{"formula": "Si at the Σ5 (210)[001] symmetric tilt grain boundary in fcc Al", "case": "one solute atom per 0.89 nm²", "xc": "r²SCAN", "remark": "not checked against measurements", "segregation energy to the free surface, referenced to a substitutional solute in bulk Al, most favourable site on either fracture surface (negative favours segregation) [eV]": -0.58}